A surface Ru atom (bonded to 9 Ru, and to F of the adsorbate; 1.2 Å below the adsorbate-free surface's top heavy atom) beside reacted hexafluorobutadiene (split into F (on Ru) and C4F5 (on O and Ru)) on Ru(0001), with a quarter layer of O in hcp hollows (2×2) (coverage 0.99 per nm²) was studied in r2SCAN+rVV10 (remark: other products may be lower), where its smallest bond length d(Ru–Ru) equals 2.56 Å, its largest bonded Ru–Ru distance equals 2.73 Å and its ruthenium–fluorine bond distance to the adsorbate equals 2.26 Å.